DFT results

1. osmium dioxide (P21/c): DFT (PBEsol) theoretical density 11.93 g/cm^3, DOS at EF 0.50 per eV per atom; vs measured: OsO2 (P42/mnm): density = 11.37 g/cm³ (294.55 K, brown form)
2. CuSc2S3Cl (R-3m): r2SCAN+D3 theoretical density 3.32 g/cm^3, decomposition energy ΔEd (compound minus competing phases) 49 meV/atom
3. niobium tetraiodide (C2/m): r2SCAN+D4 theoretical density 5.36 g/cm^3, decomposition energy ΔEd (compound minus competing phases) -6 meV/atom; vs measured: NbI4 (Cmc21): density = 5.6 g/cm³
4. scandium carbodiimide (C2/m): r2SCAN+D4 theoretical density 2.38 g/cm^3, decomposition energy ΔEd (compound minus competing phases) 8 meV/atom
5. Ti4Fe3Rh (Im-3m): DFT (PBE) theoretical density 7.11 g/cm^3, decomposition energy ΔEd (compound minus competing phases) 25 meV/atom, cohesive energy of the solid 5.68 eV/atom, DOS at EF 0.63 per eV per atom
6. YGa3S6 (R3): DFT (r2SCAN) theoretical density 3.61 g/cm^3, decomposition energy ΔEd (compound minus competing phases) 94 meV/atom, cohesive energy of the solid 4.16 eV/atom
7. antifluorite lithium telluride: r2SCAN+rVV10 theoretical density 3.45 g/cm^3, decomposition energy ΔEd (compound minus competing phases) -243 meV/atom, cohesive energy of the solid 3.09 eV/atom; vs measured: density = 3.39 g/cm³ (fluorite, X-ray), cohesive energy = 2.97 eV per atom (heats of formation)
8. CuMgScS3 (R3m): r2SCAN+rVV10 theoretical density 3.52 g/cm^3, decomposition energy ΔEd (compound minus competing phases) 52 meV/atom, cohesive energy of the solid 4.75 eV/atom
9. Mn4Pt4N (P4/mmm): DFT (PBE) theoretical density 13.77 g/cm^3, decomposition energy ΔEd (compound minus competing phases) 94 meV/atom, cohesive energy of the solid 5.11 eV/atom, DOS at EF 0.40 per eV per atom
10. MgZn2BeTe4 (Pmn21): r2SCAN+rVV10 theoretical density 5.04 g/cm^3, decomposition energy ΔEd (compound minus competing phases) 22 meV/atom, cohesive energy of the solid 3.00 eV/atom
11. Zn3Al2CrO8 (C2/m): r2SCAN+U theoretical density 5.15 g/cm^3, decomposition energy ΔEd (compound minus competing phases) 34 meV/atom
12. ZrIrSi (Pnma): DFT (r2SCAN) theoretical density 10.75 g/cm^3, decomposition energy ΔEd (compound minus competing phases) -117 meV/atom, cohesive energy of the solid 7.03 eV/atom, DOS at EF 0.56 per eV per atom
13. V3CAs (Cmcm): r2SCAN+rVV10 theoretical density 6.70 g/cm^3, cohesive energy of the solid 5.74 eV/atom, DOS at EF 0.65 per eV per atom